Computed values

Formula & Symmetry & System & expt. & Method & Remark & Result \\
\hline
cubic Fe (iron) & Fm$\bar{3}$m, cubic & strained +3.6% in shear between [001] and [110] & unstrained Fe (fcc, Fm-3m): ordered moment 0.7 μB (for Fe, metastable fcc phase) & rVV10 & - & electronic DOS in a window of about ±0.2 eV centered on the Fermi energy 1.490 states/eV per atom; avg. Fermi velocity v$_{F}$ 3.776 10⁵ m/s; DOS spin polarization near E$_{F}$ 3.86 %; maximum site-projected spin moment 0.887 μB; energy difference ΔE with respect to the unstrained lattice 15.05 meV per atom; σ$_{shear}$ 7.348 GPa \\
monoclinic AuAgC$_{4}$P$_{4}$ & P2/c, monoclinic & - & - & HSE06 & - & calculated direct gap E$_{g}$,dir 1.929 eV \\
tetragonal TiFePd$_{2}$ & I4/mmm, tetragonal & - & - & r2SCAN & doubtful & electronic DOS in a window of about ±0.2 eV centered on the Fermi energy 0.609 states/eV per atom; avg. Fermi velocity v$_{F}$ 4.118 10⁵ m/s; DOS spin polarization near E$_{F}$ -36.38 %; isotropic shear modulus μ (Hill approximation) 78.59 GPa; Young's modulus (Voigt–Reuss–Hill average) 205.1 GPa; elastic tensor component C$_{11}$ 229.1 GPa \\
NiVO4 & P2/c & - & - & PBEsol & - & average volume per atom 9.1 A^3/atom \\
rhombohedral Lu$_{6}$MoO$_{12}$ & - & - & - & PBEsol & - & formation energy per atom -3.29 eV/atom \\
tetragonal Pt$_{5}$Pd & P4/mmm, tetragonal & - & - & PET-OMat-S (machine-learned potential) & - & bulk modulus B$_{0}$ 231 GPa \\
rhombohedral Y$_{6}$OsO$_{12}$ & R$\bar{3}$, rhombohedral & - & - & r2SCAN & - & crystallographic density D$_{x}$ 5.928 g/cm³; average nearest-neighbour interatomic distance 2.098 Å; cell parameter a 9.763 Å; unit cell dimension c 9.323 Å; mean distance d$_{avg}$ of the 6 nearest atoms from the Os site 1.948 Å \\
tetragonal Rb$_{2}$LiAuH$_{6}$ & I4/mmm, tetragonal & -1% uniaxial deformation along [100] & - & HSE06 & - & calculated E$_{gap}$ 3.61 eV \\
cubic Cs$_{2}$IrF$_{6}$ (cesium hexafluoroiridate(IV)) & Fm$\bar{3}$m, cubic & - & - & AM05 & - & electronic DOS in a window of about ±0.2 eV centered on the Fermi energy 0.918 states/eV per atom; DOS spin polarization near E$_{F}$ -97.84 %; maximum site-projected spin moment 0.697 μB \\
orthorhombic VCr & Imma, orthorhombic & - & - & BLYP & doubtful: it includes the strain energy of another functional's geometry & formation energy per atom -0.05 eV/atom \\
tetragonal BeZnGe$_{2}$N$_{4}$ & I$\bar{4}$2m, tetragonal & - & - & HSE06 & - & crystallographic density D$_{x}$ 5.651 g/cm³; average nearest-neighbour interatomic distance 1.822 Å \\
monoclinic BeP$_{2}$ (beryllium diphosphide) & P2$_{1}$/c, monoclinic & under 5 GPa & - & PBEsol & doubtful & CBM effective mass 0.42 m_0 \\
KNiGaF6 & P312 & spins parallel & - & PBEsol & - & maximum site-projected spin moment 1.668 μB \\
monoclinic SmHO$_{2}$ & P2$_{1}$/m, monoclinic & - & - & PBEsol & - & Debye characteristic temperature from elastic data 387.6 K \\
Rb2CaSe2O8 & R-3m & - & - & HSE06 & - & calculated direct gap E$_{g}$,dir 6.012 eV; isotropic shear modulus μ (Hill approximation) 18.82 GPa; Young's modulus (Voigt–Reuss–Hill average) 48.69 GPa; elastic tensor component C$_{11}$ 67.73 GPa; elastic tensor component C$_{12}$ 33.39 GPa; elastic tensor component C$_{13}$ 20.92 GPa \\
TiMoWO9 & P4mm & - & - & r2SCAN & doubtful & electronic DOS in a window of about ±0.4 eV centered on the Fermi energy 0.305 states/eV per atom; maximum site-projected spin moment 0.644 μB \\
Sr₂CaPBi & #123 & - & - & SOGGA & - & average volume per atom 34.7 A^3/atom \\
orthorhombic Ca$_{2}$TaO$_{3}$ & Immm, orthorhombic & - & - & PBEsol & - & calculated E$_{gap}$ 0.00 eV \\
BaSe6 & C2/c & - & - & HSE06 & - & calculated E$_{gap}$ 0.45 eV \\
orthorhombic Mg$_{5}$Zn$_{3}$ & Cmmm, orthorhombic & - & - & PET-MAD-S 1.6 (machine-learned potential) & - & wavenumber of the lowest-lying optical phonon at the Brillouin zone centre (negative if imaginary) 44.44 1/cm \\
Zr2Al3 & Cmcm & - & - & vdW-DF3-opt1 & - & electronic DOS in a window of about ±0.2 eV centered on the Fermi energy 0.388 states/eV per atom \\
Ru3Ni3GeSi5 & P4mm & - & - & PET-OMat-S (machine-learned potential) & - & wavenumber of the lowest-lying optical phonon at the Brillouin zone centre (negative if imaginary) 57.08 1/cm \\
triclinic MnTiF$_{6}$ (manganese hexafluorotitanate) & P$\bar{1}$, triclinic & (010) biaxial strain, ε = -3% & - & HSE12s & - & total magnetic moment per atom 0.00 μ_B/atom \\
monoclinic Cr$_{2}$Br$_{7}$Cl & Cm, monoclinic & - & - & r2SCAN+rVV10 & doubtful & reciprocal of the direction-averaged inverse hole effective mass 1.232 m_0 \\